Computed values

| crystal | symmetry | theory | ΔE_f [eV atom⁻¹] |
|---|---|---|---|
| Nb2Fe3Co | P63/mmc | r2SCAN | 0.0 |